DFT results

Crystal  Space group  Case  Method  Remark  Result
Y2Pt9Sb  P4/mmm  Ti_Y, 1 in every 4 substituted  GGA-PBEsol  -  substitution energy 0.57 eV
(001) Hf2Nb2C3 surface  C2/m  10.7 Å thick layer  GGA-PBEsol  -  specific surface energy 2.54 J m-2
Sr4GeS5  I4  V_S (q = 0) (5-fold site), 40-atom simulation cell, with respect to the elemental phases  GGA-PBEsol  -  formation energy E_f 3.58 eV
Rh5PtNi2  Cm  -  r²SCAN  -  magnetization M 0.58 μB per atom
AgCu3Zn4  P4/mmm  Zn_Cu (q = 0) (site 3 of 3), 32-atom simulation cell, with respect to the elemental phases  r²SCAN+SOC  doubtful: it includes the strain energy of another functional's geometry  formation energy E_f 0.21 eV
(110) W4Mo5 surface  I4/mmm  6.7 Å thick layer  HSE  -  theoretical E_g 0.00 eV
Ca2Pt6Si3  P31m  As_Si, 1 in every 9 substituted  HSE12  -  electronic density of states near the Fermi level (within about 0.4 eV) 0.271 states/eV per atom
Hf2Mn3Fe  R-3m  Hf_Fe (q = 0), 24-atom supercell  PBEsol+DMFT  -  largest long-lived d-shell local moment in the paramagnetic state 1.088 μB; max. instantaneous d moment 2.304 μB
Zr4CoPt  P4/mcc  -  v2-sregTM  -  electronic density of states near the Fermi level (within about 0.4 eV) 1.174 states/eV per atom
VNi7  P-6m2  Vac_Ni (q = 0) (site 2 of 3), 24-atom supercell, Ni-rich conditions  GGA-PBEsol  -  formation energy E_f 1.70 eV
Pd3Cu7  P-1  Ag_Pd (next to 12 Cu), 1 in every 9 substituted  HISS  -  electronic density of states near the Fermi level (within about 0.4 eV) 0.202 states/eV per atom
Sn3Se4  C2/m  (110) surface, 3.8 Å film  optB86b-vdW  -  ionisation energy 5.18 eV
(010) Ag2HgSnS3Te surface  Cm  4.1 Å thick layer  HISS  -  electron affinity 4.53 eV
Rb3AuBr2  I4/mmm  Na substituting for Rb (next to 4 Au and 2 Br), 1 in 15  GGA-PBEsol  -  theoretical largest spacing between adjacent energy levels near the Fermi level 2.690 eV; theoretical energy gap between occupied and unoccupied states 2.690 eV
LaYNiCu  F-43m  (110) surface, 9.8 Å film  r²SCAN  -  electronic density of states near the Fermi level (within about 0.2 eV) 0.802 states/eV per atom
Hf6Sn2Ge  P-62m  -  GGA-PBEsol  -  elastic stiffness constant C33 171.4 GPa; elastic stiffness constant C44 81.79 GPa; Poisson's ratio from the Hill-averaged bulk and shear moduli 0.277; longitudinal sound speed in the polycrystalline material 4.238 km/s; transverse elastic wave velocity in the polycrystal 2.355 km/s; Θ_D (elastic) 284.6 K